Simulation summary

Within r2SCAN+rVV10, a cluster of 5 Cu atoms on TiN(111) where the next N layer is replaced in full by O (lowest total energy among the structures sampled, no cluster-surface reaction) (remark: this method missed its lab check; an idealized termination) is found to have a cluster binding energy per atom vs. separated adatoms on the surface (positive = bound) of 0.65 eV, a single-atom removal energy, referenced to an isolated adatom on the surface of 0.74 eV, a formation energy per atom with respect to bulk metal of 1.49 eV, a cluster binding energy per atom with respect to atoms in vacuum (> 0 if bound) of 2.65 eV and an energy to split into supported clusters of 3 and 2 atoms of 1.74 eV.